First-principles data

r²SCAN+rVV10 gives rhombohedral In4SnS8 (R3m) an atomic volume of 23.4 Å^3/atom.
r²SCAN predicts that BaZn2Si2 (I4/mmm) has a formation enthalpy of -0.35 eV/atom.